Simulation summary

amorphous ternary oxide containing gallium and zinc in a mole ratio of 1 to 2, Zn atom (with a share of the trapped electrons; neighbours O at 1.94, 2.03 and 2.07 Å; nearest metal Zn at 2.59 Å; 4.35 Å from the defect) at interstitial H (charge -1; as a hydroxyl; nearest metals Zn at 2.3 Å, Zn at 2.4 Å, Ga at 2.6 Å, Ga at 2.6 Å and Ga at 2.9 Å) by LAK ΔSCF on r2SCAN geometries (remark: not checked against measurements; a learned potential made the glass; metals trap two of the electrons, and in HSE06 such forms are almost never as stable as charge +1; without the cell's charged background, about 0.2 eV higher per unit of positive charge) => E$_B$(Zn 2p) − ⟨E$_B$(Zn 2p, defect-free film)⟩ -0.07 eV
beta-N$_4$Si$_3$, carbon substituting for silicon paired with carbon substituting for silicon, in the q = -2 charge state by r²SCAN (remark: such values missed their lab check) => N 1s E$_B$(defective) − E$_B$(pristine) in the initial-state picture for an atom 1.2 Å from the defect centre 0.08 eV, initial-state N 1s core-level binding energy shift relative to the pristine crystal, averaged over 2 atoms at 1.9 Å from the defect center (lower value of 2 inequivalent site types at that distance) -0.27 eV, nitrogen 1s initial-state chemical shift in binding energy, referenced to the perfect lattice and averaged over the 2 atoms in the higher-valued of 2 distinct sets lying 1.9 Å from the centre of the defect -0.15 eV, Si 2p E$_B$(defective) − E$_B$(pristine) in the initial-state picture for an atom 2.5 Å from the defect centre -0.95 eV, N 1s E$_B$(defective) − E$_B$(pristine) in the initial-state picture for an atom 2.8 Å from the defect centre -0.71 eV, initial-state E$_B$(defective) − E$_B$(pristine) for Si 2p, averaged over 2 atoms 2.9 Å from the defect center -0.71 eV
second transition state in the aqueous oxidation of the Si-H bond of Si(GeH3)3-H (a cluster model of SiGe) by H2O2, 3 further explicit waters, etchant at 1 mol/L, multistep oxidation; at this point: H-O forms, Si-H breaks and O-O breaks by ωB97M-V/SMD//B3LYP-D4 => Si(central)–H(leaving) Wiberg index 0.70, partial charge on the central Si from IAO population analysis 0.45 e, IAO charge q(H) of the leaving atom -0.11 e
amorphous-phase InGaZnO$_4$, Ga atom (neighbours O at 1.81, 1.84 and 1.88 Å; H at 1.59 Å; nearest metal Ga at 2.81 Å; 1.59 Å from the defect) at interstitial H (charge -1; as H on metal; nearest metals Ga at 1.6 Å, Ga at 2.1 Å, Zn at 3.3 Å, In at 3.3 Å and Ga at 3.3 Å) by HSE06 on r2SCAN geometries (remark: such values missed their lab check; a learned potential made the glass; usually not the lowest form at this charge) => ⁷¹Ga NMR quadrupolar coupling parameter C_Q 17.8 MHz, quadrupolar asymmetry parameter η$_Q$ 0.29
m-HfO$_2$, phosphorus substituting for oxygen, charge 0, spin 1/2, on the O site with 3 Hf at a mean 2.08 Å, about C1 symmetry, nucleus: P with 4 Hf at 2.42 to 2.78 Å and 3 O at 2.59 to 2.76 Å, part of the defect and with the most spin by r2SCAN on HSE06 geometries (remark: this charge is never the stable one) => atomic spin population (Voronoi partitioning) 0.613 electrons
disordered RuO$_2$/Ru(0001) with 3.8 OH nm⁻², a stand-in for ruthenium's native oxide, reaction O-H* + Hf(NMe2)4 → O-Hf(NMe2)3* + HNMe2 (Hf(NMe2)4 = tetrakis(dimethylamido)hafnium), supercell area of 1.57 nm² by rev-vdW-DF2//r2SCAN+rVV10 (remark: r2SCAN+rVV10 missed its lab check on barriers; its electronic state is in doubt; one patch of a glass that a learned potential made) => E$_{TS}$ relative to the separated reactants -2.79 eV
Ge-doped InGaZnO$_4$ (R3m, 6.25% of In sites, 7.7×10²⁰ cm⁻³), Ga and Zn ordered into separate layers, periodic impurities in the neutral charge state, lattice vectors from r2SCAN before doping, SOC off by r²SCAN (remark: not checked against measurements) => ΔE$_V$ on doping (host-core aligned) 0.005 eV, band-unfolding weight of the VBM state 99 %, fraction of the valence band edge state on germanium 0.0 %, doping-induced conduction band edge shift (aligned at the host cores) -0.100 eV, remaining spectral weight at the bottom of the conduction band 98 %, percentage contribution of germanium to the conduction band minimum (CBM) 2.3 %
dissociative electron ionisation of an isolated AsF$_2$ molecule giving neutral AsF, F⁺ and 2 outgoing electrons by B2GP-PLYP-D3(BJ)//ωB97X-D3(BJ) (remark: not checked against measurements) => thermochemical threshold at 0 K 21.90 eV
low quartz (O$_2$Si), hydrogen interstitial paired with magnesium substituting for silicon, total spin moment of 0 μB in the +1 charge state and 1 μB in the 0 charge state, with a metastable structure in the +1 charge state by HSE (remark: it has rearranged away from the named sites; a lower electronic state was found; one vibration describes it poorly; such values missed their lab check) => Huang-Rhys parameter for charge state +1, from the relaxed geometry of charge state 0 50, effective vibrational energy ħΩ of the charge +1 state along the +1/0 configuration coordinate 43 meV, Huang-Rhys parameter for charge state 0, from the relaxed geometry of charge state +1 170, effective vibrational energy ħΩ of the charge 0 state along the +1/0 configuration coordinate 28 meV, luminescence band width at 0 K for capture of an electron by the defect with charge +1 0.87 eV
the gas-phase dissociative electron attachment e⁻ + B(iPr)Cl2 → BCl2⁻ + iPr by CCSD(T)//ωB97X-D3(BJ) (remark: not checked against measurements) => thermochemical threshold at 0 K 2.81 eV
amorphous In-Ga-Zn oxide (In:Ga:Zn = 4:2:3), O atom (bonded to 3 In and 1 Zn at 2.00 to 2.26 Å), defect-free, quenched sample 3 by HSE06 on r2SCAN geometries (remark: such values missed their lab check; a learned potential made the glass) => ¹⁷O NMR quadrupolar coupling parameter C_Q -3.12 MHz
one Ir atom on free-standing monolayer 1T-PtSe2 with one Pt vacancy by HSE06+rVV10 on r2SCAN+rVV10 geometries (remark: the same calculation in r2SCAN+rVV10 missed its lab check; the highest hop lies on one face, not in the crossing) => energy of the transition state for crossing the sheet, with the free atom as zero -5.63 eV, saddle-point energy for permeation through the sheet, relative to an adatom on the pristine sheet -2.24 eV
gas-phase reaction MgCp(NEtMe) → MgCp + NEtMe by a collision-limit estimate on ωB97M(2)//PBE0-D3(BJ) (remark: not checked against measurements) => upper bound on log10(k∞/s⁻¹) at 200 °C -12.8, upper bound on log10(k∞/s⁻¹) at 300 °C -7.4, upper bound on log10(k∞/s⁻¹) at 400 °C -3.6
AsGa in F$\bar{4}$3m, cubic, silicon on the arsenic sublattice at the As core of a vacancy-type Frank partial, b = 1/3⟨111⟩, line direction ⟨110⟩, stacking fault on (111), lowest-energy core structure found, one defect per 16.0 Å of dislocation line by HSE06 on r2SCAN geometries (remark: the same calculation in r2SCAN missed its lab check in Si; includes the potential of a charged line, which depends on the cell) => binding energy to the dislocation (positive = attractive) at a Fermi level 0.26 eV above the VBM 0.99 eV, binding energy to the dislocation (positive = attractive) at a Fermi level 1.22 eV above the VBM 0.58 eV
gaseous ZrCpMe3⁻, doublet, anion of: (cyclopentadienyl)trimethylzirconium by ωB97X-D3(BJ) => minimum stockholder (Hirshfeld) spin population summed over the atoms of one methyl ligand 0.03, maximum Hirshfeld α − β electron population of any one Me ligand 0.04
gaseous W(OMe)4⁻, doublet, anion of: tetramethoxotungsten by PBE0-D3(BJ)//ωB97X-D3(BJ) => electronic spin-state splitting E$_{quartet}$ − E$_{doublet}$ 0.27 eV